Simulation summary

Task: estimate the PBEsol on r2SCAN geometries result for Mg on Rh's site in RhAl (Pm-3m) (remark: not checked against measurements).
Answer: defect formation energy of dissolved Mg, chemical potentials fixed by bulk Mg and bulk Rh 2.82 eV

Task: estimate the HSE06 result for N_O-Hf_Al in theta-alumina (charge -1, spin 1/2, on the Al site with 6 O at a mean 1.93 Å and the O site with 4 Al at a mean 1.93 Å, about Cs symmetry, nucleus: O with 3 Al at 1.78 to 1.83 Å, 3.2 Å from the atom with the most spin).
Answer: net p-electron spin within the atom's projector augmented-wave sphere 0.042 electrons

Q: What does RPBE//rev-vdW-DF2 give for the surface reaction N2O_ads → NO_ads + N_ads on Mo(110) with 1.7 × 10¹⁴ cm⁻² of preadsorbed C6H6 (A = 1.75 nm²) (remark: an adsorbed state may be short-lived; it may split as it lands; the barrier may be too high, as the path starts above the reactants' lowest state; the layer rearranges into a higher form than its reference, and a lower one may exist; a lower path, on which other bonds change too, may exist)?
A: The activation barrier relative to the adsorbed reactant is 0.58 eV.

Task: estimate the r2SCAN+rVV10 result for a B atom (bonded to 3 H, and to O of the surface) of intact adsorbed BH3 on α-quartz SiO2(0001) with 9.7 geminal silanols per nm² (coverage 0.70 per nm²).
Answer: shortest B-H bond distance 1.20 Å, max. B-H bond distance 1.22 Å, adsorbate–substrate bond distance d(B–O) 1.63 Å and z coordinate relative to the highest non-hydrogen atom of the slab without adsorbate 1.3 Å

Q: What does PBEsol give for an ordered alloy formed by replacing 1 out of every 16 Cu atoms with As in Cu (copper) (Fm-3m) (neutral Cu15As cell with Im-3m symmetry, [110] tension, lateral contraction and shears free to relax) (remark: not checked against measurements; earlier instabilities weren't tested)?
A: The ideal strength in tension (first peak of the true stress vs. strain curve) is 4.89 GPa, the engineering strain corresponding to the ideal tensile strength is 7.5 % and the relative change in theoretical tensile strength σth vs. the pure host is -13.8 %.

Q: What does LDA + Landauer transport give for the cobalt-containing Σ = 3 (111)[1-10] symmetrical tilt (coherent twin) boundary in face-centred cubic Rh (on Rh sites, solute coverage 3.2 atoms/nm²) (remark: the same calculation in r2SCAN missed its lab check on pure metals' clean boundaries; what a magnetic solute adds depends strongly on the functional; may not be converged)?
A: The spin-up specific resistance is 0.366 fΩ m² and the spin-down specific resistance is 0.251 fΩ m².

Task: estimate the HSE06 on r2SCAN geometries result for an O atom (of a hydroxyl; neighbours In at 2.19 Å (which has 5 O), In at 2.28 Å (6 O), In at 2.32 Å (5 O); H at 0.978 Å; 0.98 Å from the defect) at interstitial H (charge -1; as a hydroxyl; nearest metals In at 2.4 Å, In at 2.7 Å, In at 2.7 Å, In at 3.3 Å and In at 3.4 Å) in amorphous In-Zn oxide (In:Zn = 2:1) (remark: such values missed their lab check; a learned potential made the glass; it may ionize in a larger cell; metals trap two of the electrons, and in HSE06 such forms are almost never as stable as charge +1).
Answer: ¹⁷O quadrupolar coupling constant C_Q -5.48 MHz and electric field gradient asymmetry parameter 0.58

Q: What does PBEsol + Kubo-Greenwood give for randomly distributed Mg_Al substitutional defects in NiAl (nickel monoaluminide) (Pm-3m) (11.8 defects per 100 lattice sites, i.e. 24% of the Al sublattice, static lattice, directionally averaged)?
A: The ρ_res is 6.0 μΩ cm and the residual resistivity per unit defect concentration is 0.51 μΩ cm per % of sites.

Task: estimate the DD-PBE0 on HSE06 geometries result for V_N-Mn_Ga in alpha-gallium nitride (charge +2, spin 3/2, about Cs symmetry, nucleus: Mn with 3 N at 1.90 to 1.91 Å, part of the defect and with the most spin) (remark: may be spin-contaminated).
Answer: net spin within the atom's Voronoi cell 3.628 electrons

Q: What does r2SCAN with HSE06 band edges give for Cd on Nb's site in ferroelectric LiNbO3 (R3c) (with the pure elements as reservoirs) (remark: not checked against measurements)?
A: The defect formation energy at mid-gap is 8.64 eV and the equilibrium charge state for a mid-gap Fermi level is -3 e.

Q: What does rev-vdW-DF2 give for SiH4* on Si-terminated Mo3Si(110) precovered with 17.7 Si*/nm² (A = 1.35 nm²) (remark: this method missed its lab check on clean surfaces; the search may have missed a lower arrangement of the layer; it binds differently on the clean surface)?
A: The ΔΔE_ads vs. clean surface (positive = weaker binding) is 1.05 eV.

Q: What does LC-ωPBE-D3(BJ)/SMD//B3LYP-D4 give for the aqueous oxidation of the Si-Si bond of SiF3-SiH3 (a cluster model of silicon) by peracetic acid with HF (3 further explicit waters, etchant at 1 mol/L, its parts already together, multistep oxidation) (remark: this method missed its lab check; the change with temperature is unreliable)?
A: The lg(k/s⁻¹) per bond from Eyring theory at 80 °C and c(preassociated etchant) = 1 mol/L is 1.5.

Task: estimate the HSE06 on r2SCAN geometries result for an O atom (bonded to 2 Ga and 1 Zn; 2.80 Å from the defect) at an O vacancy (charge +2; the missing O was bonded to 3 Ga; nearest metals Ga at 1.8 Å, Ga at 2.2 Å, Ga at 2.5 Å, Zn at 2.9 Å and Zn at 3.8 Å) in amorphous GaZnO_x (Ga/Zn = 1/1) (remark: such values missed their lab check; a learned potential made the glass; includes a lasting rearrangement of the glass).
Answer: ¹⁷O quadrupolar coupling constant C_Q 4.38 MHz

Task: estimate the harmonic transition-state theory on r2SCAN+rVV10//rev-vdW-DF2 result for the reaction Co(CO)3(NO)* → Co(CO)2(NO)* + CO* on Si-terminated CoSi2(111) precovered with 3.6 CO per nm² (1.12 nm² cell) (remark: the same calculation in rev-vdW-DF2 missed its lab check on clean surfaces' barriers; may be too fast, as any rise to the separated fragments isn't counted).
Answer: log10 of the forward rate coefficient in s⁻¹ at 200 °C 6.5, log10 of the forward rate coefficient in s⁻¹ at 300 °C 7.6 and log10 of the forward rate coefficient in s⁻¹ at 400 °C 8.4

Q: What does PBEsol on HSE06 geometries give for Na_Al in w-aluminum nitride (charge +1, spin 3/2, about C3v symmetry, nucleus: Al with 4 N at 1.87 to 1.91 Å, 1.91 Å from the atom with the most spin, mean of 3 alike)?
A: The ²⁷Al quadrupolar coupling constant is 5.05 MHz and the net spin within the atom's Voronoi cell is 0.003 electrons.

Q: What does HSE06 give for V_O-Ti_Hf in monoclinic hafnium oxide (P21/c) (3-fold Hf-coordinated O site, mean distance 2.08 Å, total magnetic moment 2 μB for q = 0 and 1 μB for q = -1, metastable configuration for q = -1)?
A: The acceptor ionization energy (0/1-) is 4.53 eV and the (0/1-) defect level below the bottom of the conduction band is 1.19 eV.